Q: What does DD-PBE0 on HSE06 geometries give for the (Si_Zn–V_Zn) defect complex in wurtzite zinc oxide (P6₃mc) (charge +2, spin 1, about Cs symmetry, nucleus: Zn with 4 O at 1.94 to 2.00 Å, 2.0 Å from the atom with the most spin, mean of 2 alike, the higher in isotropic coupling's size of 2 such) (remark: the isotropic part lacks core polarization)?
A: The a_iso(⁶⁷Zn) is -10.2 MHz and the axial hyperfine parameter b(⁶⁷Zn) (where A∥ = a + 2b) is -1.07 MHz.